r²SCAN gives PtSn2 on GaN(000-1) an interface energy of 1.49 J/m².
r²SCAN gives PdCoO2 in contact with aluminum antimonide (001) an interface energy of -3.37 J/m².
r²SCAN gives V3Pt on O-terminated diamond(110) an interface energy of -3.15 J/m².
r²SCAN predicts that Ag3Sb on AlGaAs2(001) has an interface energy of 0.65 J/m².
r²SCAN gives niobium in contact with O-terminated diamond(111) an interface energy of -5.88 J/m².
r²SCAN gives LaZn in contact with silicon(111) an interface energy of 0.00 J/m².
r²SCAN predicts that TiNi2Ga in contact with AlGaAs2(110) has an interface energy of 0.61 J/m².
r²SCAN predicts that YGa6 in contact with 3C-SiC(100) has an interface energy of 1.35 J/m².